* otherwise H-covered Si(001)-2×1, band of the bend of H bonded to two Si (the lower in wavenumber of 2 such; one mode per cell) at the reacting site after the step Cl* + H* → HCl(g) (with both atoms from the first of two neighbouring top atoms that aren't dimerised (SiH-Cl and SiH-H); each site atom also has an outer H), 2.4 nm² cell: rev-vdW-DF2 (remark: the product may have lower forms) harmonic frequency ω 558 1/cm
* β-phase Si3N4 (0001) surface with areal densities of 6.0 NH2/nm² and 6.0 NH/nm², band of the symmetric Si-C stretch of CH3 bonded to Si (mixed with the rock of CH3 bonded to Si; 2 modes per cell) at the reacting site after the step N-H* + SiMe3(NMe2) → N-SiMe2(NMe2)* + CH4, in-plane cell area of 1.5 nm²: PBEsol (remark: such values missed their lab check in r2SCAN+rVV10; the product may have lower forms) intensity-weighted mean harmonic frequency 673 1/cm
* α-quartz SiO2, Mg–H complex (Mg_Si–H_i), charge -1, C1 symmetry, local vibrational mode: the 3rd highest of 3, mostly of atoms other than the defect's H, in a phonon gap: r2SCAN (remark: its lab check passed, but had no case like this) harmonic frequency ω 925 1/cm, harmonic frequency calculated in the 72-atom host supercell with one k-point 912 1/cm
* α-GaN, Fe–S complex (FeGa–SN), charge +1, C3v symmetry, local vibrational mode: the 2nd highest of 2, 2-fold degenerate, in a phonon gap: r2SCAN (remark: its lab check passed, but had no case like this) harmonic frequency ω 396 1/cm, vibrational frequency in the harmonic approximation with the defect's sulfur-32 replaced by sulfur-34 387 1/cm
* 4H-SiC (space group P63mc), P on Si's site next to interstitial C, 4H polytype, charge -1, C1 but nearly Cs symmetry, local vibrational mode: the 2nd highest of 3, shared by the defect's C and P: RPBE at r2SCAN's lattice harmonic frequency ω 1029 1/cm
* 2H-AlN, C–H complex (C_N–H_i), charge 0, Cs symmetry, local vibrational mode: the only one, mainly a stretch of C-H: PBEsol at r2SCAN's lattice harmonic frequency ω 2914 1/cm
* baddeleyite-type HfO2, Ti–N complex (Ti_Hf–N_i), charge +3, C1 symmetry, local vibrational mode: the 2nd highest of 2: HSE06 at r2SCAN's lattice (remark: its lab check passed, but had no case like this; the structure may be metastable in r2SCAN; may lie within the host's longitudinal optical band) vibrational wavenumber in the harmonic approximation using a cell with 96 sites 947 1/cm
* gaseous BiI2⁻, triplet, anion of: bismuth diiodide: ωB97X-D3(BJ) harmonic vibrational frequency of mode 1 of 4 (ascending order) 18 1/cm, harmonic vibrational frequency of mode 2 of 4 (ascending order) 25 1/cm, harmonic vibrational frequency of mode 3 of 4 (ascending order) 116 1/cm, harmonic vibrational frequency of mode 4 of 4 (ascending order) 120 1/cm